[HISS+SOC] L12 Ir3V, at a pressure of 2 GPa: near-Fermi-level density of states (DOS, window half-width ≈ 0.2 eV) = 0.307 states/eV per atom, mean magnitude of the group velocity on the Fermi surface = 6.678 10⁵ m/s, Hill-averaged shear modulus GH = 268.3 GPa, polycrystalline Young's modulus (Hill) = 655.3 GPa, c11 = 661.5 GPa, c12 = 257.4 GPa
[DFT-r2SCAN] Zr2RuSi3 (space group P63/mmc): enthalpy of formation = -0.8 eV atom⁻¹
[MS-B86bl] SrLaAgZn (space group Cm): near-Fermi-level density of states (DOS, window half-width ≈ 0.4 eV) = 0.898 states/eV per atom
[r2SCAN+D3(BJ)-ATM] W3Ti2O12 (space group Pbcn): near-Fermi-level density of states (DOS, window half-width ≈ 0.4 eV) = 0.284 states/eV per atom, spin polarisation in the vicinity of the Fermi level = 85.28 %, maximum site-projected spin moment = 0.590 Bohr magnetons
[DFT-PBEsol] AgAuBa (space group C2/m), -2.25% strain applied along the [100] axis (remark: doubtful: the cell's symmetry or starting geometry may have kept it from a lower structure): near-Fermi-level density of states (DOS, window half-width ≈ 0.2 eV) = 0.400 states/eV per atom, energy relative to the unstrained structure = 2.061 meV/atom, tension-positive uniaxial stress = -1.109 GPa
[r2SCAN+rVV10] Mo2WTaSe8 (space group P-6m2), (0001) plane strained biaxially by +3%: computed bandgap energy = 0.0 eV
[DFT-HSE06] Sn2GeSeTe2 (space group P3m1): computed direct band gap = 0.591 eV
[SevenNet-l3i5 (machine-learned potential)] PtV8 (space group I4/mmm): V/N = 14 Å³/atom
[DFT-HSE06] NiLaSi (space group I41md): V/N = 20 Å³/atom
[DFT-PBEsol] B20 MnGe: lattice constant a = 4.682 angstrom, calculated density = 8.256 g cm⁻³, average distance from each atom to its closest neighbor = 2.386 angstrom; vs experiment: a = 4.795 Å (B20 (FeSi type), X-ray powder diffraction)
[DFT-r2SCAN] GeInGaTe4, 2D sheet, constrained to the GeBiGaTe4 lattice: computed bandgap energy = 0.0 eV
[MGGAC] ZrHfPb2O6 (space group P4/mmm), constrained to the Pb2HfTiO6 lattice: directionally averaged hole effective mass (harmonic mean) = 0.430 m0
[DFT-r2SCAN] Bi4InAlSe8 (space group P2/m), -1% strain applied along the [100] axis: lattice constant a = 7.497 angstrom, unit cell dimension b = 3.858 angstrom, unit cell dimension c = 13.34 angstrom, calculated density = 6.931 g cm⁻³, average distance from each atom to its closest neighbor = 2.709 angstrom, shortest center-to-vertex distance in the In coordination polyhedron = 2.739 angstrom
[DFT (LDA)] ordered AlP0.5As0.5 (space group R3m), (10-10) plane strained biaxially by -1.6%: computed direct band gap = 2.054 eV
[MACE-MPA-0 (machine-learned potential)] Cu2YAs2 (space group P-3m1): V/N = 19 Å³/atom
[GAM] CuNb9 (space group Cmmm): near-Fermi-level density of states (DOS, window half-width ≈ 0.2 eV) = 1.353 states/eV per atom